First-principles data

crystal & symmetry & functional & magnetic moment [μB per atom] \\
\hline
tetragonal lithium molybdenum fluoride (LiMoF$_5$) & P4/n, No. 85 & r²SCAN & 0.00 \\
tetragonal intermetallic Y$_2$AuIn & P4/mmm, No. 123 & PBE & 0.00 \\
cubic intermetallic Mn$_2$TaSn & Fm$\bar{3}$m, No. 225 & r²SCAN & 1.33 \\
Sc3CuAu2In3 & P-62m & r²SCAN & 0.00 \\